Calculated properties

crystal	case	theory	remark	intrinsic-atomic-orbital (IAO) charge of Zn (ground state) [e]
HfO2 on In3GaZn2O8 (both amorphous)	Zn atom (bonded to 4 O at 1.94 to 2.04 Å; 2.3 Å into the amorphous In3GaZn2O8 from the interface) in a stack	hybrid DFT (HSE06)	one small model of the interface	1.51